La$_2$AgAlB$_9$ (I4/mmm)
functional: r2SCAN
density: 5.27 g/cm³
energy above competing phases: 31 meV/atom
cohesive energy: 5.94 eV/atom
states at Fermi level: 0.15 per eV per atom

BaCa$_3$Te$_2$Se$_2$ (P4/nmm)
functional: r²SCAN+rVV10
density: 4.40 g/cm³
cohesive energy: 4.51 eV/atom

NaTa$_{12}$Nb$_4$W$_5$TeSe (Amm2)
functional: r2SCAN
density: 14.07 g/cm³
energy above competing phases: 59 meV/atom
cohesive energy: 7.12 eV/atom
states at Fermi level: 0.82 per eV per atom

Hf$_2$ReIr (P4/mmm)
functional: r2SCAN
density: 17.62 g/cm³
cohesive energy: 7.64 eV/atom
states at Fermi level: 0.313 per eV per atom

Ta2Sb3Se2S2 (P-1)
functional: r²SCAN+D4
density: 6.95 g/cm³
energy above competing phases: 36 meV/atom
states at Fermi level: 0.27 per eV per atom

TaReO$_6$ (P2$_1$)
functional: BEEF-vdW
density: 6.74 g/cm³
energy above competing phases: 34 meV/atom

ScRhZrRuTe$_2$ (R3m)
functional: r2SCAN
density: 7.96 g/cm³
energy above competing phases: 8 meV/atom
cohesive energy: 5.34 eV/atom

hexagonal diamond Si (P6$_3$/mmc)
functional: r2SCAN
density: 2.32 g/cm³
energy above competing phases: 13 meV/atom
cohesive energy: 4.66 eV/atom
experimental value: Si (diamond, Fd-3m): density = 2.329 g/cm³ (300 K), cohesive energy = 4.55 eV per atom

TaNb$_2$Ga$_2$C$_2$ (P-3m1)
functional: r2SCAN
density: 8.79 g/cm³
energy above competing phases: 28 meV/atom
cohesive energy: 6.51 eV/atom
states at Fermi level: 0.35 per eV per atom

TaNi$_4$Al$_3$ (R-3m)
functional: r2SCAN
density: 8.22 g/cm³
energy above competing phases: 45 meV/atom
states at Fermi level: 0.51 per eV per atom

CuCo$_2$O$_3$(OH) (P2$_1$/m)
functional: r²SCAN+U
density: 5.83 g/cm³

TlMg$_7$ScSi$_7$F$_{48}$ (P1)
functional: r2SCAN
density: 3.42 g/cm³
energy above competing phases: 33 meV/atom
cohesive energy: 4.95 eV/atom

InHf2ZrS6 (R-3)
functional: r²SCAN+rVV10
density: 4.84 g/cm³
energy above competing phases: 45 meV/atom
cohesive energy: 5.63 eV/atom
states at Fermi level: 0.29 per eV per atom

UPt6Al (Cmmm)
functional: r2SCAN
density: 18.24 g/cm³
energy above competing phases: 52 meV/atom
cohesive energy: 6.15 eV/atom
states at Fermi level: 0.55 per eV per atom

HfNbBC (Cmcm)
functional: r2SCAN
density: 10.10 g/cm³
energy above competing phases: 67 meV/atom
cohesive energy: 7.55 eV/atom
states at Fermi level: 0.27 per eV per atom

RbKSn$_2$O$_3$ (R-3m)
functional: r2SCAN
density: 4.35 g/cm³
energy above competing phases: 9 meV/atom
cohesive energy: 3.92 eV/atom

Cs$_2$ScCuP$_2$ (P-4m2)
functional: r²SCAN+rVV10
density: 4.47 g/cm³
energy above competing phases: 45 meV/atom
cohesive energy: 3.64 eV/atom

BiCoS (P213)
functional: r²SCAN+rVV10
density: 9.54 g/cm³
energy above competing phases: 114 meV/atom
cohesive energy: 3.73 eV/atom

Zn$_4$Ti$_3$Ge$_3$O$_{16}$ (P1)
functional: r2SCAN
density: 5.33 g/cm³
cohesive energy: 5.22 eV/atom

CaMo$_3$S$_4$ (P-1)
functional: r2SCAN
density: 4.67 g/cm³
energy above competing phases: 28 meV/atom
cohesive energy: 5.00 eV/atom

LiNiAl2 (Fm-3m)
functional: r2SCAN
density: 3.99 g/cm³
energy above competing phases: -17 meV/atom
cohesive energy: 3.83 eV/atom
states at Fermi level: 0.24 per eV per atom

Mg2InTaO6 (R3)
functional: r2SCAN
density: 6.53 g/cm³
energy above competing phases: 21 meV/atom
cohesive energy: 5.85 eV/atom

SrY$_3$Si$_4$ (Pmmn)
functional: PBEsol
density: 4.34 g/cm³
energy above competing phases: 19 meV/atom
states at Fermi level: 0.49 per eV per atom

Na$_2$PdPtCuAg (Cm)
functional: r2SCAN
density: 8.14 g/cm³
energy above competing phases: 19 meV/atom
cohesive energy: 3.31 eV/atom
states at Fermi level: 0.32 per eV per atom

CaNdNiTaO$_6$ (Pc)
functional: PBE0
density: 7.16 g/cm³
energy above competing phases: -4 meV/atom

CoFe$_{23}$SbS$_{47}$ (Pm)
functional: r2SCAN
density: 5.03 g/cm³
energy above competing phases: 24 meV/atom
cohesive energy: 3.99 eV/atom

epsilon-Zn(OH)$_2$
functional: r2SCAN
density: 3.18 g/cm³
energy above competing phases: 1 meV/atom
cohesive energy: 3.63 eV/atom
experimental value: density = 3.053 g/cm³ (orthorhombic, 298 K)

Th$_2$CdZnAs$_2$N$_2$ (P2/m)
functional: r²SCAN+rVV10
density: 8.58 g/cm³
energy above competing phases: 25 meV/atom
cohesive energy: 5.21 eV/atom

SbI$_3$Br$_2$Cl$_6$ (P-1)
functional: r²SCAN+D4
density: 3.58 g/cm³
energy above competing phases: -5 meV/atom

Mg9Sb2AsN3 (P4/mmm)
functional: r²SCAN+rVV10
density: 4.06 g/cm³
energy above competing phases: 4 meV/atom
cohesive energy: 3.45 eV/atom

Al$_3$TaW$_3$N$_8$ (P6$_3$/mmc)
functional: r2SCAN
density: 10.68 g/cm³
energy above competing phases: 113 meV/atom
cohesive energy: 6.39 eV/atom

CuMn$_2$O$_4$ (P4$_1$22)
functional: r²SCAN+U
density: 5.35 g/cm³
energy above competing phases: 33 meV/atom
states at Fermi level: 0.21 per eV per atom
experimental value: CuMn2O4 (Fd-3m): density = 5.01 g/cm³